Calculations on Ru(10-15) with adsorbed cyclo-C(CH2CH3)(O)CCCCH with r2SCAN+rVV10//rev-vdW-DF2 (remark: the same calculation in rev-vdW-DF2 missed its lab check) yield a formation energy (against CH4(g), H2O(g) and H2(g)) of 7.33 eV. Calculations on Ni(Me-amd) adsorbed on Al/Ni-terminated NiAl(110) precovered with 4.9 CN per nm² (1.64 nm² cell, Me-amd: N,N'-dimethylacetamidinate) with rev-vdW-DF2 (remark: this method missed its lab check on clean surfaces) yield a formation energy (against Ni(s), CH4(g), NH3(g) and H2(g)) of 3.19 eV. With RPBE//rev-vdW-DF2, we obtain for adsorbed CH3C(O)CHCHCHCH on Rh(211) (remark: the same calculation in rev-vdW-DF2 missed its lab check) a formation energy (against CH4(g), H2O(g) and H2(g)) of 7.12 eV. Calculations on SiF3 adsorbed on the Ni/Si termination of NiSi(111) with r2SCAN+rVV10//rev-vdW-DF2 (remark: the same calculation in rev-vdW-DF2 missed its lab check) yield a formation energy (against HF(g), SiH4(g) and H2(g)) of -5.03 eV. With RPBE//rev-vdW-DF2, we obtain for incoming Si atom adsorbed on Mo(110) with 14.3 Si per nm² already on the surface (in-plane cell area 1.12 nm²) (remark: the same calculation in rev-vdW-DF2 missed its lab check on clean surfaces; the surface itself rearranges; the layer rearranges into a higher form than its reference, and a lower one may exist) a formation energy (against SiH4(g) and H2(g)) of -0.02 eV and a change in adsorption energy from the clean surface (positive if weaker) of 0.87 eV. With rev-vdW-DF2, we obtain for SiHBr2/ScSi(010) (Sc/Si-terminated, axis convention c < a < b) (remark: this method missed its lab check; the program warned about an electronic state; an adsorbate has partly split; some starts fell apart, so it may be short-lived) a formation energy (against HBr(g), SiH4(g) and H2(g)) of -3.68 eV. With RPBE//rev-vdW-DF2, we obtain for adsorbed Ir(CH2CHCH2)(CO)2 on Ir(211) (remark: the same calculation in rev-vdW-DF2 missed its lab check) a formation energy (against Ir(s), CH4(g), H2O(g) and H2(g)) of 4.88 eV. With r2SCAN+rVV10//rev-vdW-DF2, we obtain for CHCHCHCHCH adspecies on the Si termination of NbSi2(10-12) (remark: the same calculation in rev-vdW-DF2 missed its lab check) a formation energy (against CH4(g) and H2(g)) of 5.46 eV. With HSE06, we obtain for a silicon vacancy close to the Si(001)/Si4O5N2 interface (Si side of interface 2, depth 8.9 Å, site with 4 Si neighbors, EF = E_VBM of Si, Si reference) (remark: one site in one model; a nearby site is lower; a lower state of another sort isn't counted; a broken-symmetry spin state; not checked against measurements) a formation energy (charge 0) of 4.22 eV. Calculations on cyclo[CCHCHCHCHCH] adsorbed on Al-terminated RuAl(100) precovered with 7.4 Al per nm² (in-plane cell area 1.07 nm²) with r2SCAN+rVV10//rev-vdW-DF2 (remark: the same calculation in rev-vdW-DF2 missed its lab check on clean surfaces) yield a formation energy (against CH4(g) and H2(g)) of 7.14 eV and a change in adsorption energy from the clean surface (positive if weaker) of 0.04 eV. With optB88-vdW//rev-vdW-DF2, we obtain for adsorbed CHNH2 on the Mo–Si-terminated t-MoSi2(110) surface (t = tetragonal) (remark: the same calculation in rev-vdW-DF2 missed its lab check) a formation energy (against CH4(g), NH3(g) and H2(g)) of 0.85 eV. Calculations on the H adatom on Si-terminated C54-TiSi2(111) with 8.8 preadsorbed Si atoms per nm² (in-plane cell area 1.36 nm²) with RPBE//rev-vdW-DF2 (remark: the same calculation in rev-vdW-DF2 missed its lab check on clean surfaces) yield a formation energy (against H2(g)) of -0.12 eV and a change in adsorption energy from the clean surface (positive if weaker) of 0.00 eV.